DFT results

[DFT (r2SCAN)] Hf2Ni2Sb in P4/mbm: density of states at the Fermi energy = 0.32 per eV per atom
[r2SCAN+U] Sr2Co2O5 in Pm: density of states at the Fermi energy = 0.070 per eV per atom
[DFT (r2SCAN)] V5Ru6Pd in Immm: density of states at the Fermi energy = 0.72 per eV per atom
[r2SCAN+rVV10] Sr3CaY3Se8 in R-3m: density of states at the Fermi energy = 0.21 per eV per atom
[DFT (r2SCAN)] VCr2Ge in Ama2: density of states at the Fermi energy = 0.52 per eV per atom
[DFT (r2SCAN)] Hf3NiRh2Ga2Al in Amm2: density of states at the Fermi energy = 0.53 per eV per atom
[DFT (r2SCAN)] ScHf2Pd2 in P4/mbm: density of states at the Fermi energy = 0.83 per eV per atom
[DFT (r2SCAN)] SrTaO3 in Imma: density of states at the Fermi energy = 0.22 per eV per atom